According to GW (G0W0@HSE06), Cd1 Pb4 S5 in I4/mmm, tetragonal (+2% uniaxial strain along [100], other dimensions held) has a calculated minimum direct band gap of 1.456 eV.